Calculated properties

H-type La₂Si₂O₇ by DD-r²SCANH with spin-orbit coupling => calculated band-gap energy 8.31 eV
AgCuIn2Sn2S8 (space group Imm2) by DFT-HSE06 => calculated band-gap energy 1.42 eV
hexagonal Ca₃SiO₅ (space group P6₃mc) by DD-r²SCANH => calculated band-gap energy 5.96 eV
monoclinic CsMn(SCN)₃ (space group P2₁/c) by DFT-HSE06 => calculated band-gap energy 4.17 eV
orthorhombic InS (space group Pnnm), start: r²SCAN by GW (G0W0@r²SCAN) => calculated band-gap energy 2.70 eV; vs experiment: band gap 1.9 eV (orthorhombic)
rhombohedral Sc₂TeS (space group R3̄m) by r²SCAN+rVV10 => calculated band-gap energy 0.00 eV
Ba6Ga2O8(O2) (space group I4/m) by DFT-r2SCAN => calculated band-gap energy 3.05 eV
PtGaO4 (space group Cmmm) by DFT-r2SCAN => calculated band-gap energy 0.00 eV